Computed values

I4/mcm CuAl<sub>2</sub>(211) contact to R-3m KDyS<sub>2</sub>(10-14)
functional: r²SCAN+rVV10 with HSE06 band edges
remark: this method failed a lab check: a barrier's change between two metals on one substrate; 4f levels left out
Φ<sub>Bn</sub>: 0.54 eV
Φ<sub>Bp</sub>: 2.62 eV

F-43m CuCl(110) on P-4m2 Ga2AsP(100) [zincblende (110)]
functional: DFT-HSE06
remark: this method missed its lab check
valence-band offset (CuCl minus Ga<sub>2</sub>AsP): -0.28 eV
conduction-band offset (CuCl minus Ga<sub>2</sub>AsP): 0.31 eV

monoclinic TiO(20-1)/tetragonal Cu2ZnGeS4(110) interface
functional: r²SCAN+rVV10
remark: this method failed a lab check: work of separation
work of separation per unit area: 1.99 J m-2

a-SmYO<sub>3</sub>/GaN
functional: dielectric-dependent PBE0
remark: a learned potential made the glass; 4f levels left out
calculated E<sub>g</sub> (insulator): 5.428 eV

Pa-3 SrN<sub>2</sub>O<sub>6</sub>(110)/P-4m2 InGaSb<sub>2</sub>(100) [zincblende (110)]
functional: r²SCAN+rVV10
work of separation per unit area: 0.31 J m-2
d<sub>min</sub> (film–substrate): 2.35 angstrom
dipole potential step across the interface: -0.09 eV

P6<sub>3</sub>/mcm Zr<sub>5</sub>Al<sub>3</sub>C(10-10) contact to Pnma LaAsTe(001)
functional: r²SCAN+rVV10 with HSE06 band edges
remark: this method failed a lab check: a barrier's change between two metals on one substrate
Φ<sub>Bn</sub>: -0.12 eV
Φ<sub>Bp</sub>: 0.58 eV

Ag(111)–OsB<sub>2</sub>(210) (ruthenium diboride type) interface
functional: r²SCAN+rVV10
interface separation energy: 2.29 J m-2
interfacial work of adhesion (bounded above by 2γ of the metal): 2.29 J m-2
equilibrium wetting angle θ<sub>eq</sub>: 32 °
interface distance d<sub>int</sub>: 1.54 angstrom

P4<sub>2</sub>/mnm IrO<sub>2</sub>(110) contact to P4/nmm ThOS(001)
functional: r²SCAN+rVV10 with HSE06 band edges
remark: this method failed a lab check: a barrier's change between two metals on one substrate
Φ<sub>Bn</sub>: 0.83 eV
Φ<sub>Bp</sub>: 1.01 eV

P42/mnm MoO2(101) on F-43m ZnSe(110)
functional: r²SCAN+rVV10
d<sub>min</sub> (film–substrate): 1.91 angstrom
dipole potential step across the interface: -0.79 eV

In<sub>0.25</sub>Al<sub>0.0625</sub>Ga<sub>0.6875</sub>Sb/In<sub>0.1875</sub>Al<sub>0.75</sub>Ga<sub>0.0625</sub>Sb interface on InAs(001)
functional: HSE06+SOC
conduction-band offset (In<sub>0.1875</sub>Al<sub>0.75</sub>Ga<sub>0.0625</sub>Sb minus In<sub>0.25</sub>Al<sub>0.0625</sub>Ga<sub>0.6875</sub>Sb): 0.431 eV
valence-band offset (In<sub>0.25</sub>Al<sub>0.0625</sub>Ga<sub>0.6875</sub>Sb minus In<sub>0.1875</sub>Al<sub>0.75</sub>Ga<sub>0.0625</sub>Sb): 0.320 eV
calculated band gap E<sub>g</sub> of In<sub>0.25</sub>Al<sub>0.0625</sub>Ga<sub>0.6875</sub>Sb: 0.496 eV
calculated band gap E<sub>g</sub> of In<sub>0.1875</sub>Al<sub>0.75</sub>Ga<sub>0.0625</sub>Sb: 1.247 eV

Pm-3m Ni<sub>3</sub>Ge(100) contact to F-43m GaP(100)
functional: r²SCAN+rVV10 with HSE06 band edges
remark: this method failed a lab check: a barrier's change between two metals on one substrate
Φ<sub>Bn</sub>: 1.64 eV
Φ<sub>Bp</sub>: 0.57 eV

CuAu(101)–ZnF<sub>2</sub>(110) (rutile type) interface
functional: r²SCAN+rVV10
interface distance d<sub>int</sub>: 2.04 angstrom

P-6m2 TaN(11-20) contact to Pnma NdBO<sub>3</sub>(101)
functional: r²SCAN+rVV10 with HSE06 band edges
remark: this method failed a lab check: a barrier's change between two metals on one substrate; 4f levels left out
Φ<sub>Bn</sub>: 2.01 eV
Φ<sub>Bp</sub>: 4.41 eV

monolayer BiOI on Ag(110)
functional: r²SCAN+rVV10 with HSE06 band edges
remark: this method failed a lab check: a barrier's change between two contacts, against spectra
Φ<sub>Bp</sub>: 2.694 eV

Fm-3m YSb(100)/P6<sub>3</sub>/mmc WSe<sub>2</sub>(0001)
functional: r²SCAN+rVV10
remark: this method failed a lab check: work of separation
work of separation per unit area: 0.35 J m-2

In<sub>0.1875</sub>Al<sub>0.8125</sub>As<sub>0.875</sub>Sb<sub>0.125</sub>/Al<sub>0.5625</sub>In<sub>0.4375</sub>As interface on InP(110)
functional: HSE06+SOC
conduction-band offset (Al0.5625In0.4375As minus In0.1875Al0.8125As0.875Sb0.125): -0.250 eV
valence-band offset (In0.1875Al0.8125As0.875Sb0.125 minus Al0.5625In0.4375As): 0.068 eV
calculated band gap E<sub>g</sub> of In<sub>0.1875</sub>Al<sub>0.8125</sub>As<sub>0.875</sub>Sb<sub>0.125</sub>: 1.679 eV
calculated band gap E<sub>g</sub> of Al0.5625In0.4375As: 1.497 eV